Relaxed structures from a DFT study of Ga on Al's site next to Li on Al's site in AlN (P63mc)

They can include metastable forms, forms that only their symmetry keeps from distorting, and reference structures, such as a clean host or a free molecule. Many lattices were held, and may come from another functional. Learned potentials proposed many of the starting structures, and made any amorphous part.

A supercell with the defect (78 Al, 1 Ga, 1 Li and 80 N atoms, net moment 2 μB), relaxed in HSE06:
160
Lattice="-12.4285 0 0 6.2142 -5.3817 9.9579 -1.5536 13.4542 0" pbc="T T T"
Al -12.421 1.795 -0.001
Al -9.321 1.792 0.006
Al -6.226 1.801 0.022
Al -3.098 1.799 0.005
Al -10.872 4.482 0
Al -7.771 4.487 0.006
Al -4.666 4.49 0.004
Al -9.321 7.176 0.004
Al -6.218 7.178 0.005
Al -10.866 9.872 0.012
Al -7.771 9.864 0.009
Al -4.663 9.863 0.003
Al -6.216 12.541 0.022
Al -12.425 12.557 0.002
Al -9.321 12.556 0.01
Al -3.107 12.552 0.001
N -10.88 -0.895 1.893
N -7.765 -0.897 1.901
N -4.662 -0.902 1.913
N -1.558 -0.895 1.899
N -9.32 1.79 1.904
N -6.216 1.795 1.912
N -3.106 1.796 1.901
N -0.001 1.793 1.897
N -10.873 4.478 1.899
N -7.766 4.482 1.903
N -4.66 4.486 1.902
N -1.554 4.482 1.895
N -9.321 7.168 1.895
N -6.215 7.175 1.904
N -3.106 7.176 1.898
N 0.002 7.163 1.885
N -10.871 9.868 1.919
N -7.768 9.867 1.9
N -4.662 9.866 1.9
N -1.562 9.873 1.885
Al -0.002 8.967 2.412
Al -10.876 0.895 2.495
Al -7.769 0.892 2.504
Al -4.661 0.896 2.493
Al -1.553 0.899 2.49
Al -9.318 3.583 2.492
Al -6.214 3.589 2.497
Al -3.108 3.588 2.49
Al 0.001 3.586 2.487
Al -10.867 6.272 2.483
Al -7.769 6.277 2.498
Al -4.661 6.28 2.491
Al -1.555 6.275 2.478
Al -9.315 8.959 2.53
Al -6.219 8.97 2.496
Al -3.11 8.971 2.479
Al -10.879 11.672 2.531
Al -7.775 11.655 2.502
Al -4.661 11.659 2.494
Al -1.553 11.668 2.483
N -0.205 8.85 4.314
N -6.215 -1.796 4.398
N -3.106 -1.79 4.394
N -0.01 -1.773 4.385
N -9.339 -1.681 4.384
N -7.755 0.912 4.399
N -4.657 0.896 4.393
N -1.558 0.906 4.389
N 1.536 0.922 4.392
N -9.316 3.581 4.392
N -6.204 3.586 4.394
N -3.11 3.587 4.389
N -0.004 3.594 4.388
N -7.752 6.25 4.395
N -4.655 6.28 4.391
N -1.561 6.267 4.38
N 1.564 6.26 4.384
N -9.234 8.898 4.383
N -6.196 8.969 4.392
N -3.113 8.97 4.381
Li -10.772 9.929 4.815
Al -7.783 -0.898 4.974
Al -4.667 -0.899 4.979
Al -1.561 -0.881 4.98
Al 1.559 -0.88 4.974
Al -9.321 1.786 4.976
Al -6.207 1.795 4.982
Al -3.111 1.795 4.98
Al -0.007 1.803 4.98
Al -7.76 4.471 4.982
Al -4.659 4.488 4.981
Al -1.559 4.473 4.979
Al 1.562 4.47 4.977
Al 0.012 7.096 4.987
Al -9.305 7.17 4.973
Al -6.215 7.175 4.975
Al -3.106 7.177 4.977
Al -7.778 9.853 4.973
Al -4.668 9.873 4.98
Al -1.611 9.919 4.99
N -6.194 -3.587 6.882
N -3.105 -3.584 6.879
N -0.043 -3.556 6.868
N -7.754 -0.882 6.883
N -4.658 -0.897 6.88
N -1.559 -0.888 6.881
N 1.539 -0.88 6.886
N -6.205 1.799 6.885
N -3.108 1.796 6.88
N -0.007 1.8 6.881
N 3.107 1.791 6.881
N -7.762 4.474 6.886
N -4.657 4.487 6.881
N -1.558 4.478 6.878
N 1.556 4.474 6.879
N 0.004 7.118 6.866
N -9.314 7.153 6.884
N -6.209 7.174 6.879
N -3.101 7.179 6.878
N 3.145 -3.567 7.08
Al -6.211 -1.794 7.465
Al -3.108 -1.791 7.47
Al -0.007 -1.771 7.48
Al 3.109 -1.718 7.462
Al -7.76 0.907 7.463
Al -4.657 0.894 7.467
Al -1.557 0.904 7.472
Al 1.546 0.911 7.47
Al -6.205 3.588 7.474
Al -3.11 3.585 7.473
Al -0.002 3.588 7.471
Al 3.11 3.581 7.467
Al -7.757 6.267 7.465
Al -4.657 6.279 7.47
Al -1.565 6.261 7.476
Al 1.569 6.26 7.477
Al -9.255 8.932 7.461
Ga -0.046 8.941 7.482
Al -6.204 8.969 7.467
Al -3.123 8.969 7.476
N -4.656 -4.485 9.367
N -1.551 -4.485 9.371
N 1.55 -4.488 9.428
N 4.665 -4.488 9.366
N -6.212 -1.794 9.368
N -3.105 -1.796 9.37
N -0.002 -1.793 9.375
N 3.105 -1.788 9.368
N -4.657 0.893 9.366
N -1.553 0.898 9.37
N 1.551 0.901 9.371
N 4.66 0.899 9.366
N -6.209 3.59 9.379
N -3.108 3.588 9.37
N -0.003 3.589 9.37
N 3.105 3.587 9.367
N -7.766 6.28 9.364
N -4.657 6.279 9.368
N -1.553 6.278 9.37
N 1.552 6.277 9.373
Al -6.21 1.787 9.945
Al 4.657 4.488 9.945
Al 4.667 -0.895 9.954
Al 3.106 1.794 9.955
